First-principles data

Calculations on YTlGeI6 in #149 with PBE0 yield a theoretical E_g^dir of 4.227 eV.
Calculations on Nb7Mo in P4/mmm with HSE06 yield a lowest zone-center optical phonon frequency (negative if imaginary) of 96.20 cm-1.
Calculations on titanium niobium phosphide (TiNbP2) in #160 with PBEsol yield a V/N of 15 Å³/atom.
With r2SCAN, we obtain for titanium platinum lead silicide (Ti4Pt4PbSi3) in #121 (remark: doubtful) an electron effective mass of 0.66 m_0.
With r2SCAN, we obtain for CuAl2-type AgIn2 (under biaxial strain of -3% in the (001) plane) a ρ_calc of 8.558 g cm⁻³ and a mean distance to the closest neighbouring atom of 2.910 Å.
Calculations on Mg2GeO4 in Fd-3m with r2SCAN yield a length of lattice vector a of 8.242 Å, a ρ_calc of 4.395 g cm⁻³, a mean distance to the closest neighbouring atom of 1.864 Å, a minimum distance from Mg to its nearest neighbors of 2.060 Å and a first-shell Mg bond distance (max.) of 2.060 Å. As measured, it has a = 8.255 Å (spinel) and a density of 4.389 g/cm³ (spinel, single crystal, 298 K).
With MACE-MPA-0 (machine-learned potential), we obtain for sodium silver telluride (NaAgTe) in #67 (remark: doubtful: it relaxed to a cell whose proportions differ from the given one's by over 8%; without LO-TO splitting) a highest phonon wavenumber at q = 0 (without LO–TO splitting) of 205 cm-1.
Calculations on Nb3Au2 in I4/mmm (+3% uniaxial strain along [100], other dimensions held) with HSE06 yield a lowest zone-center optical phonon frequency (negative if imaginary) of 87.48 cm-1.
With LDA (VWN), we obtain for lutetium cobalt silicide (LuCoSi) in #129 a density of states N(E) averaged over approximately E_F ± 0.2 eV of 0.782 states/eV per atom.
Calculations on chromium diboride in #166 (fixed MoB2 cell) with rSCAN yield a density of states N(E) averaged over approximately E_F ± 0.2 eV of 0.503 states/eV per atom.
With HSE06, we obtain for barium strontium calcium oxide (Ba2Sr2CaO5) in #8 a largest normal-mode wavenumber at the simulation cell's Brillouin-zone center of 367.0 cm-1.
Calculations on cesium gold bromide (Cs2AuBr) in #123 with PBEsol yield a B_0 of 15 GPa.
Calculations on barium strontium niobium oxide (Ba3SrNb2O9) in #164 (+2.4% biaxial strain parallel to (0001), zero out-of-plane strain) with HSE06 yield a theoretical E_g^dir of 4.328 eV.
Calculations on LuBrI2 in #11 (under biaxial strain of -0.75% in the (010) plane) with rVV10 yield a lowest zone-center optical phonon frequency (negative if imaginary) of 36.22 cm-1.
Calculations on Mg2CdTeSe2 in #4 with PBEsol yield an electron effective mass of 0.15 m_0.
Calculations on K2CaPbBr6 in R3 with r2SCAN yield a lowest zone-center optical phonon frequency (negative if imaginary) of 40.07 cm-1.
With r²SCAN+rVV10, we obtain for Hf2PtSe4Te2 in P3m1 a formation energy from the elements of -1.1 eV atom⁻¹.
Calculations on AgGaGeSe4 in #82 with PET-OMat-S (machine-learned potential) yield a C44 of 24.10 GPa, an isotropic Poisson ratio (VRH) of 0.256, an aggregate compressional wave velocity V_P of 3.217 km/s, a polycrystalline shear wave velocity of 1.844 km/s and a Θ_D (elastic) of 204.7 K.
Calculations on tristrontium diarsenide in #164 with PET-MAD-S 1.6 (machine-learned potential) (remark: doubtful: it relaxed to a cell whose proportions differ from the given one's by over 8%) yield a lowest zone-center optical phonon frequency (negative if imaginary) of 84.62 cm-1.
Calculations on Ba3Sr3P3ICl2 in #8 with PET-OMat-S (machine-learned potential) yield a V/N of 35 Å³/atom.
With PET-OMat-S (machine-learned potential), we obtain for ZrHfRu in I4mm a C44 of 56.38 GPa, an isotropic Poisson ratio (VRH) of 0.304, an aggregate compressional wave velocity V_P of 4.573 km/s, a polycrystalline shear wave velocity of 2.427 km/s and a Θ_D (elastic) of 303.1 K.
With r2SCAN, we obtain for ScCoIr2B2 in Cccm (-1% biaxial strain in the (010) plane) (remark: without LO-TO splitting) a highest phonon wavenumber at q = 0 (without LO–TO splitting) of 857 cm-1.
With EAM (force field), we obtain for the Cu-Ag compound CuAg in #227 a V/N of 15 Å³/atom.
Calculations on ZrMo2O8 in C2/m with PET-OMat-S+D3(BJ) (machine-learned potential) (remark: without LO-TO splitting) yield a highest phonon wavenumber at q = 0 (without LO–TO splitting) of 945 cm-1.